Calculated properties

compound & case & theory & remark & result \\
\hline
amorphous Al2O3 with 7.2 OH per nm² & reaction O-H* + acetone → O-(acetone·H)*, 1.11 nm² cell, gas at 10 Pa & transition-state theory on rev-vdW-DF2//r2SCAN+rVV10 & this method missed its lab check on sticking probabilities; includes a surface proton's move; one patch of a glass that a learned potential made; the product can fall back, so it assumes a further step that takes 1 s; the slab has a lower form; with estimated vibrations & log10(r_net / s⁻¹) per site at 150 °C, competing reactions neglected -17.6; log10(r_net / s⁻¹) per site at 250 °C, competing reactions neglected -17.2; log10(r_net / s⁻¹) per site at 350 °C, competing reactions neglected -16.9; log10(r_net / s⁻¹) per site at 450 °C, competing reactions neglected -16.7 \\
a-HfO₂ with an OH site density of 6.7 sites/nm² & reaction O-H* + Hf(MeCp)2Me(OMe) → O-Hf(MeCp)2(OMe)* + CH4 (Hf(MeCp)2Me(OMe) = methoxo(methyl)bis(methylcyclopentadienyl)hafnium) at a full inhibitor layer of bis(dimethylamino)dimethylsilane (bound by SiMe2(NMe2)2 + H* → SiC4H12N* + C2H7N; 1.7 per nm²), less one molecule per cell,, surface cell area 1.19 nm², p = 10 Pa & transition-state theory on rev-vdW-DF2//r2SCAN+rVV10 & not checked against measurements; a spectator ligand has slipped on or left its metal; one patch of a glass that a learned potential made; with estimated vibrations & log10(r_net / s⁻¹) per site at 150 °C, competing reactions neglected -11.2; log10(r_net / s⁻¹) per site at 250 °C, competing reactions neglected -10.0; log10(r_net / s⁻¹) per site at 350 °C, competing reactions neglected -9.1 \\
a-TiO₂ with an OH site density of 4.1 sites/nm² & reaction O-H* + MoO2Cl2 → O-MoO2Cl* + HCl at a full inhibitor layer of 3-hexyne (bound by hexyne + H* → C6H11*; 2.7 per nm²), surface cell area 1.46 nm², p = 10 Pa & transition-state theory on HSE06-D3(BJ)//r2SCAN+rVV10 & not checked against measurements; an unconfirmed saddle; one patch of a glass that a learned potential made; the separated products may be too high; with estimated vibrations & log10(r_net / s⁻¹) per site at 250 °C, competing reactions neglected 4.0; log10(r_net / s⁻¹) per site at 400 °C, competing reactions neglected 3.7; log10(r_net / s⁻¹) per site at 550 °C, competing reactions neglected 3.4 \\
amorphous Si3N4 with 4.3 NH2 and 4.3 NH per nm² & reaction [C4H7O2]* + Ru(EtCp)2 → EtCp* + [C4H7O2]Ru(EtCp) (Ru(EtCp)2 = bis(ethylcyclopentadienyl)ruthenium) at a full inhibitor layer of butanoic acid (bound by nPrCOOH + NH2* → C4H7O2* + NH3; 4.3 per nm²), 1.16 nm² cell, gas at 10 Pa & transition-state theory on r2SCAN+rVV10 & not checked against measurements; from a constrained structure, not a true saddle; its edge-sharing tetrahedra may be unusually reactive; one patch of a glass that a learned potential made; the final products' energy is unknown; the slab has a lower form; with estimated vibrations & log10(r_net / s⁻¹) per site at 150 °C, competing reactions neglected -91.1; log10(r_net / s⁻¹) per site at 250 °C, competing reactions neglected -74.0; log10(r_net / s⁻¹) per site at 350 °C, competing reactions neglected -62.3 \\
wurtzite CoO(0001) with 5.7 bridging OH per nm² (a model of native cobalt oxide) & reaction [C5H7O2]* + MoCl5 → Cl* + [C5H7O2]MoCl4* at a full inhibitor layer of acetylacetone (enol) (bound by Hacac + OH* → C5H7O2* + H2O; 2.8 per nm²), surface cell area 1.40 nm², p = 10 Pa & transition-state theory on HSE06-D3(BJ)//r2SCAN+rVV10 & not checked against measurements; from a constrained structure, not a true saddle; its electronic state is in doubt; the product can fall back, so it assumes a further step that takes 1 s; with estimated vibrations & log10(r_net / s⁻¹) per site at 250 °C, competing reactions neglected -25.7; log10(r_net / s⁻¹) per site at 400 °C, competing reactions neglected -17.0; log10(r_net / s⁻¹) per site at 550 °C, competing reactions neglected -13.0 \\
methylated amorphous SiO2 (a model of SiOCH), with 2.8 Si-CH3 and 1.4 OH per nm² & reaction O-H* + Mo(PhEt)2 → O-Mo(PhEt)(PhEt·H)* (Mo(PhEt)2 = bis(ethylbenzene)molybdenum), 1.45 nm² cell, gas at 10 Pa & transition-state theory on optB88-vdW//r2SCAN+rVV10 & r2SCAN+rVV10 missed its lab check on sticking probabilities; a lower path may exist; one patch of a glass that a learned potential made; the product can fall back, so it assumes a further step that takes 1 s; the saddle may be that of another motion; the slab may have a lower form & log10(r_net / s⁻¹) per site at 150 °C, competing reactions neglected -6.2; log10(r_net / s⁻¹) per site at 250 °C, competing reactions neglected -7.9; log10(r_net / s⁻¹) per site at 350 °C, competing reactions neglected -9.1; log10(r_net / s⁻¹) per site at 450 °C, competing reactions neglected -10.0 \\
bare Ru(0001) & reaction Hf(NMe2)4 → C8H23HfN4* + H* (by C-H scission; Hf(NMe2)4 = tetrakis(dimethylamido)hafnium) at a full inhibitor layer of bis(dimethylamino)dimethylsilane (bound by SiMe2(NMe2)2 → SiC6H17N2* + ½ H2; 1.9 per nm²), less one molecule per cell,, 1.57 nm² cell, gas at 10 Pa & transition-state theory on optB88-vdW//r2SCAN+rVV10 & not checked against measurements; an unconfirmed saddle; assumes that the H is carried off; with estimated vibrations & log10(r_net / s⁻¹) per site at 150 °C, competing reactions neglected -0.6; log10(r_net / s⁻¹) per site at 250 °C, competing reactions neglected -1.6; log10(r_net / s⁻¹) per site at 350 °C, competing reactions neglected -2.4 \\
clean copper (111) surface & reaction Hf(NMe2)4 → Hf(NMe2)3* + NMe2* (Hf(NMe2)4 = tetrakis(dimethylamido)hafnium) at a full inhibitor layer of trichloro(propyl)silane (bound by Si(nPr)Cl3 → SiC3H7Cl2* + Cl*; 2.0 per nm²), surface cell area 1.48 nm², p = 10 Pa & transition-state theory on rev-vdW-DF2//r2SCAN+rVV10 & not checked against measurements; the inhibitors move aside, over an unknown barrier; the product can fall back, so it assumes a further step that takes 1 s; with estimated vibrations & log10(r_net / s⁻¹) per site at 150 °C, competing reactions neglected -15.2; log10(r_net / s⁻¹) per site at 250 °C, competing reactions neglected -15.8; log10(r_net / s⁻¹) per site at 350 °C, competing reactions neglected -16.2 \\
amorphous MoO₃ with 4.1 OH/nm² (model of the native oxide on Mo) & reaction Ru(dmbd)(CO)3 → C9H9O3Ru* + H* (by C-H scission; Ru(dmbd)(CO)3 = tricarbonyl(2,3-dimethylbutadiene)ruthenium), surface cell area 1.46 nm², p = 10 Pa & transition-state theory on HSE06-D3(BJ)//r2SCAN+rVV10 & r2SCAN+rVV10 missed its lab check on sticking probabilities; a by-product's leaving isn't counted; an electron probably moves on adsorption; from a constrained structure, not a true saddle; one patch of a glass that a learned potential made; the product can fall back, so it assumes a further step that takes 1 s; with estimated vibrations & log10(r_net / s⁻¹) per site at 150 °C, competing reactions neglected -7.0; log10(r_net / s⁻¹) per site at 250 °C, competing reactions neglected -6.1; log10(r_net / s⁻¹) per site at 350 °C, competing reactions neglected -7.2; log10(r_net / s⁻¹) per site at 450 °C, competing reactions neglected -8.2 \\
clean molybdenum (110) surface & reaction MoCl5 → MoCl5* (between the inhibitors) at a full inhibitor layer of butanal (bound by butanal → C4H7O* + ½ H2; 5.9 per nm²), less one molecule per cell,, surface cell area 1.54 nm², p = 10 Pa & transition-state theory on optB88-vdW//r2SCAN+rVV10 & not checked against measurements; each molecule is taken to wait as the bound ion; from a constrained structure, not a true saddle; other bonds change too; the adsorbed precursor is ionized, so this holds only at about one per cell; the inhibitors move aside, over an unknown barrier; the product can fall back, so it assumes a further step that takes 1 s; the top may be a constrained point on the way into the layer; with estimated vibrations & log10(r_net / s⁻¹) per site at 250 °C, competing reactions neglected -1.9; log10(r_net / s⁻¹) per site at 400 °C, competing reactions neglected -3.1; log10(r_net / s⁻¹) per site at 550 °C, competing reactions neglected -5.1 \\
hydroxylated m-ZrO₂(1̄11) surface (4.5 bridging OH/nm²) & reaction O-H* + Ru(EtCp)2 → O-Ru(EtCp)* + EtCpH (Ru(EtCp)2 = bis(ethylcyclopentadienyl)ruthenium) at a full inhibitor layer of butanal (bound by butanal + H* → C4H9O*; 3.0 per nm²), less one molecule per cell,, surface cell area 1.33 nm², p = 10 Pa & transition-state theory on rev-vdW-DF2//r2SCAN+rVV10 & not checked against measurements; an unconfirmed saddle; the separated products may be too high; with estimated vibrations & log10(r_net / s⁻¹) per site at 150 °C, competing reactions neglected -19.2; log10(r_net / s⁻¹) per site at 250 °C, competing reactions neglected -15.8; log10(r_net / s⁻¹) per site at 350 °C, competing reactions neglected -13.5 \\
clean (100) surface of TiN & reaction Si(nPr)Cl3 → Si(nPr)Cl2* + Cl* (Si(nPr)Cl3 = trichloro(propyl)silane), surface cell area 1.16 nm², p = 10 Pa & transition-state theory on optB88-vdW//r2SCAN+rVV10 & r2SCAN+rVV10 missed its lab check on sticking probabilities; the product can fall back, so it assumes a further step that takes 1 s & log10(r_net / s⁻¹) per site at 150 °C, competing reactions neglected 2.8; log10(r_net / s⁻¹) per site at 250 °C, competing reactions neglected 2.3; log10(r_net / s⁻¹) per site at 350 °C, competing reactions neglected 1.3; log10(r_net / s⁻¹) per site at 450 °C, competing reactions neglected -0.7 \\
a-Ta₂O₅ with an OH site density of 4.7 sites/nm² & reaction O-H* + Hf(NMe2)4 → O-Hf(NMe2)3* + HNMe2 (Hf(NMe2)4 = tetrakis(dimethylamido)hafnium) at a full inhibitor layer of acetylacetone (enol) (bound by Hacac + OH* → C5H7O2* + H2O; 3.1 per nm²), less one molecule per cell,, surface cell area 1.27 nm², p = 10 Pa & transition-state theory on optB88-vdW//r2SCAN+rVV10 & not checked against measurements; one patch of a glass that a learned potential made; other bonds change too; the slab has a lower form; with estimated vibrations & log10(r_net / s⁻¹) per site at 150 °C, competing reactions neglected 4.1; log10(r_net / s⁻¹) per site at 250 °C, competing reactions neglected 4.1; log10(r_net / s⁻¹) per site at 350 °C, competing reactions neglected 4.0 \\
4H-SiC(0001):H (one Si–H bond per topmost Si) & reaction Si-H* + MoO2Cl2 → Si-Cl* + MoHO2Cl, surface cell area 0.98 nm², p = 10 Pa & transition-state theory on r2SCAN+rVV10 & this method missed its lab check on sticking probabilities; on the hexagonally stacked one of this polytype's two terraces; with estimated vibrations & log10(r_net / s⁻¹) per site at 150 °C, competing reactions neglected -17.1; log10(r_net / s⁻¹) per site at 250 °C, competing reactions neglected -13.9; log10(r_net / s⁻¹) per site at 350 °C, competing reactions neglected -11.8; log10(r_net / s⁻¹) per site at 450 °C, competing reactions neglected -10.2 \\
clean tungsten (110) surface & reaction CF3C2H4SH → C3H4F3S* + H* (by S-H scission), surface cell area 1.13 nm², p = 10 Pa & transition-state theory on optB88-vdW//r2SCAN+rVV10 & r2SCAN+rVV10 missed its lab check on sticking probabilities; an upper limit; no saddle was found & log10(r_net / s⁻¹) per site at 150 °C, competing reactions neglected 4.4; log10(r_net / s⁻¹) per site at 250 °C, competing reactions neglected 4.3; log10(r_net / s⁻¹) per site at 350 °C, competing reactions neglected 4.3; log10(r_net / s⁻¹) per site at 450 °C, competing reactions neglected 4.2 \\